r²SCAN predicts that Ni3Ir3Hf2 (space group No. 47) (-0.75% equibiaxial strain in (010)) has an a-axis lattice constant of 3.824 Å, a lattice constant b of 3.897 Å, a c lattice constant of 7.504 Å, a density of 16.48 g/cc, a ⟨d_NN⟩ of 2.671 Å and a shortest center-to-vertex distance in the Ir coordination polyhedron of 2.670 Å. PET-MAD-S 1.6+D3(BJ) (machine-learned potential) predicts that C2H4Bi4 (space group No. 9) (remark: without LO-TO splitting) has a highest-frequency Γ mode without LO–TO splitting of 3023 cm⁻¹. PET-MAD-S 1.6+D3(BJ) (machine-learned potential) predicts that ZnCdMg2Te4 (space group No. 121) (biaxially strained by +2% in the (001) plane, cell otherwise fixed) has a strain energy of 6.619 meV/atom and a mean in-plane stress (negative in compression) of 1.592 GPa. r²SCAN predicts that RuTl2Cl2Br4 (space group No. 12) has a largest atomic spin magnetic moment of 1.510 Bohr magnetons. r²SCAN+rVV10 gives LuCoC2 (space group P4/nmm) a V/N of 10.6 Å3/atom. optB88-vdW gives CSe2 (space group P42/mnm) (at 1.5 GPa) (remark: without LO-TO splitting) a highest-frequency Γ mode without LO–TO splitting of 1239 cm⁻¹. TM predicts that CoAgRu (space group No. 156) has a total magnetic moment per atom of 0.53 μB/atom. PBEsol predicts that Pb2Sn2SSe3 (space group No. 156) has a V/N of 33.1 Å3/atom.